First-principles data

We ran PBE0-D3(BJ)/SMD//B3LYP-D4 with 12 explicit outer waters on the uptake of one C₂H₄O₃ molecule by [Ti(OH)₄(H₂O)₂](aq) to produce [Ti(C₂H₃O₃)(OH)₃(H₂O)](aq) with loss of 2 H₂O (ligand, in any protonation state: glycolate) (remark: not checked against measurements, and ωB97M-V/SMD's mean absolute error on binding constants is 1.8 log units) and found that its log10 of the equilibrium constant at 25 °C is 12.1.